First-principles data

We ran HSE12s on B19 TiAu (Pmma) and found that its net magnetization is 0.7 μ_B/atom. We ran r2SCAN+D3(BJ) on ScAsS₃ (No. 62) and found that its lattice constant a is 9.519 angstrom, its lattice parameter b is 3.610 angstrom and its c-axis length is 12.83 angstrom. When a sheet of HfZrTiTe6 (Cm) (1 layer) is calculated with r2SCAN+D3(BJ), the E_vac − EF is 4.9 eV. We ran DFT (LDA) on a sheet of Th₂S₂SeH₂ (No. 166) (3 ML) and found that its effective mass of electrons is 0.65 m0. We ran DFT-PBEsol on a neutral In-site vacancy (V_In) (next to 1 As and 3 P) in ordered InP₀.₈As₀.₂ (No. 82) (30-atom supercell) (remark: doubtful: the moment doesn't fit the electron count, so bands are partly filled on this k-mesh) and found that its calculated largest gap near EF is 0.390 eV and its calculated E_LUMO − E_HOMO is 0.000 eV. We ran DFT-r2SCAN on NiAgCu₄Al₂ (No. 160) and found that its V/N is 13 A^3/atom. We ran DFT-PBEsol on LaCmCl₆ (No. 174) and found that its orientationally averaged effective hole mass (harmonic average) is 2.085 m0, its Voigt–Reuss–Hill shear modulus is 20.10 GPa, its VRH Young's modulus is 51.45 GPa, its highest phonon frequency at q = 0 for the cell used in the calculation is 256.7 1/cm, its highest spin magnetic moment among all atomic sites is 6.727 μB and its enthalpy of mixing ΔH_mix relative to CmCl3 and LaCl₃ in the P63/m structure is 4.147 meV per atom. We ran DFT-HSE06 on a neutral Si-site vacancy (V_Si) in Co₉B₂Si₄ (No. 121) (30-atom supercell, referenced to the pure elements) (remark: doubtful: it includes the strain energy of another functional's geometry) and found that its energy of formation is 1.9 eV.